{"compound": "ZnSnAs2(110) (I-42d) on top of WS2(0001) (P63/mmc)", "method": "r²SCAN+rVV10 with HSE06 band edges", "valence offset (film less substrate) [eV]": 0.32, "conduction offset (film less substrate) [eV]": -0.54}
{"compound": "R-3m KLaO2(10-14) on Cm AlGa3N4(010) [wurtzite (11-20)]", "method": "r²SCAN+rVV10 with HSE06 band edges", "valence offset (film less substrate) [eV]": -1.64, "conduction offset (film less substrate) [eV]": -0.24}